We ran r2SCAN on Se substituting for Ir in IrO2 in Pa-3 (6.25% Se) and found that its density of states within about 0.4 eV of the Fermi level is 0.568 states/eV per atom. When Fe_Cu (9-fold site) in Sn2Cu4Sc3 in P31m (1 in 12) is calculated with r2SCAN, the density of states within about 0.4 eV of the Fermi level is 0.574 states/eV per atom, the spin polarisation near the Fermi level is -5.13 %, the net spin moment of the cell is 2.822 μB and the largest spin moment on one atom is 2.914 μB.